Within DFT-r2SCAN, ordered Sr0.5Ca0.5Zn (No. 38) is found to have a shear modulus G of 12.6 GPa, an E-modulus of 33.1 GPa, a Poisson's ratio (μ) of 0.31, a calculated density of 3.72 g/cc, an inverse volume compressibility of 28.9 GPa and an A^U of 1.7.

Within DFT-r2SCAN, V3B2 (No. 127) is found to have a shear modulus G of 214 GPa, an E-modulus of 508 GPa, a Poisson's ratio (μ) of 0.19, a calculated density of 5.93 g/cc, an inverse volume compressibility of 270 GPa and an A^U of 0.06. When it is measured, the density is 5.83 g/cm³ (X-ray).

ZrNb3In2C2 (No. 156) was studied in DFT-r2SCAN, where its shear modulus G equals 99.9 GPa, its E-modulus equals 248 GPa, its Poisson's ratio (μ) equals 0.24, its calculated density equals 7.91 g/cc, its inverse volume compressibility equals 160 GPa and its A^U equals 0.01.

Within r2SCAN+rVV10, Ca6In2NS (Fm-3m) is found to have a shear modulus G of 35.2 GPa, an E-modulus of 84.0 GPa, a Poisson's ratio (μ) of 0.19, a calculated density of 3.21 g/cc, an inverse volume compressibility of 45.9 GPa and an A^U of 0.10.

ordered Ti2Ga2.5Al0.5 (No. 83) was studied in DFT-r2SCAN, where its shear modulus G equals 81.9 GPa, its E-modulus equals 200 GPa, its Poisson's ratio (μ) equals 0.22, its calculated density equals 6.04 g/cc, its inverse volume compressibility equals 119 GPa and its A^U equals 0.29.

Within r2SCAN+rVV10, orthorhombic CsAgCl2 is found to have a shear modulus G of 9.2 GPa, an E-modulus of 24.8 GPa, a Poisson's ratio (μ) of 0.34, a calculated density of 4.47 g/cc, an inverse volume compressibility of 25.5 GPa and an A^U of 0.50.

Within DFT-r2SCAN, SmCu2Ge2 (No. 139) is found to have a shear modulus G of 62.1 GPa, an E-modulus of 157 GPa, a Poisson's ratio (μ) of 0.26, a calculated density of 8.22 g/cc, an inverse volume compressibility of 110 GPa and an A^U of 0.11.

ordered InSn0.5Ge0.5Te2 (No. 10) was studied in r2SCAN+rVV10, where its shear modulus G equals 20.1 GPa, its E-modulus equals 53.1 GPa, its Poisson's ratio (μ) equals 0.32, its calculated density equals 6.60 g/cc, its inverse volume compressibility equals 49.6 GPa and its A^U equals 1.1.

Within DFT-r2SCAN, Sc2Pd3 (Cmcm) is found to have a shear modulus G of 28.6 GPa, an E-modulus of 79.8 GPa, a Poisson's ratio (μ) of 0.39, a calculated density of 7.94 g/cc, an inverse volume compressibility of 126 GPa and an A^U of 2.6.

PbNb3S6 (No. 193) was studied in DFT-r2SCAN, where its shear modulus G equals 42.5 GPa, its E-modulus equals 106 GPa, its Poisson's ratio (μ) equals 0.24, its calculated density equals 5.12 g/cc, its inverse volume compressibility equals 66.1 GPa and its A^U equals 0.74.

Within DFT-r2SCAN, IrPSe (P213) is found to have a shear modulus G of 125 GPa, an E-modulus of 306 GPa, a Poisson's ratio (μ) of 0.23, a calculated density of 10.1 g/cc, an inverse volume compressibility of 187 GPa and an A^U of 0.28. As measured, it has a density of 10.3 g/cm³ (pyrite type, 298 K, ordered, X-ray density).

MoPtSi (No. 62) was studied in DFT-r2SCAN, where its shear modulus G equals 97.5 GPa, its E-modulus equals 259 GPa, its Poisson's ratio (μ) equals 0.33, its calculated density equals 12.2 g/cc, its inverse volume compressibility equals 247 GPa and its A^U equals 0.34.